With r²SCAN, we obtain for orthorhombic Sc3CrC3 (No. 63) a volume of 13.4 Å³ per atom.
With r2SCAN+rVV10, we obtain for Mo3B2S9 (P-62m) a volume of 18.1 Å³ per atom.
Calculations on hexagonal In9Se8 (No. 194) (spin-restricted) with r2SCAN+rVV10 yield a volume of 31.4 Å³ per atom.
Calculations on tetragonal ordered Mg0.75Zn0.25Te (No. 121) with r2SCAN+rVV10 yield a volume of 32.2 Å³ per atom.
Calculations on rhombohedral Ca2Mg2Zn4As2Te3Se2 (No. 160) with r2SCAN+rVV10 yield a volume of 24.1 Å³ per atom.
Calculations on GaAl2N3 (Cc) with r²SCAN yield a volume of 10.7 Å³ per atom.
Calculations on monoclinic Sc2GeS4 (No. 11) with r2SCAN+rVV10 yield a volume of 21.2 Å³ per atom.
With r2SCAN+U, we obtain for triclinic Mo7Si15BAsO48 (No. 1) a volume of 12.0 Å³ per atom.
With r2SCAN+rVV10, we obtain for rhombohedral TlScO2 (No. 166) a volume of 14.4 Å³ per atom.
With r²SCAN, we obtain for tetragonal germanium diselenide (GeSe2) (No. 137) a volume of 26.8 Å³ per atom.
Calculations on rhombohedral V3C2 (No. 167) with GGA-PBEsol yield a volume of 10.0 Å³ per atom.
Calculations on monoclinic CsYCu2OI4 (No. 10) with r²SCAN yield a volume of 32.5 Å³ per atom.
With r²SCAN, we obtain for tetragonal Sr23CdSi8O40 (No. 75) a volume of 14.6 Å³ per atom.
With r²SCAN, we obtain for cubic Nb6SbTe (No. 200) a volume of 18.3 Å³ per atom.
Calculations on CoSbO4 (I41md) with r2SCAN+U yield a volume of 10.8 Å³ per atom.
Calculations on triclinic Cs7Zn12InSe16 (No. 1) with r2SCAN+rVV10 yield a volume of 27.8 Å³ per atom.